{"formula": "initially clean asymmetric-dimer Si(100)-p(2×2) with H added to a coverage of 5.1 × 10¹⁴ atoms/cm²", "case": "recoil ejection of SiH from the surface, kick along the outward normal to the group SiH as a whole, which has 3 Si-Si bonds to the surface and whose Si lies 1.39 Å below the highest atom, 1.18 nm² cell at 0 K, one trajectory after a recoil of 9.696 eV", "xc": "r²SCAN molecular dynamics", "net restoring force F acting on the recoiling SiH at 6.84 fs [eV/Å]": 3.59, "net restoring force F acting on the recoiling SiH at 14.16 fs [eV/Å]": 4.73, "net restoring force F acting on the recoiling SiH at 22.79 fs [eV/Å]": 3.49, "net restoring force F acting on the recoiling SiH at 32.39 fs [eV/Å]": 1.82, "net restoring force F acting on the recoiling SiH at 44.21 fs [eV/Å]": 1.47, "net restoring force F acting on the recoiling SiH at 58.69 fs [eV/Å]": 0.95}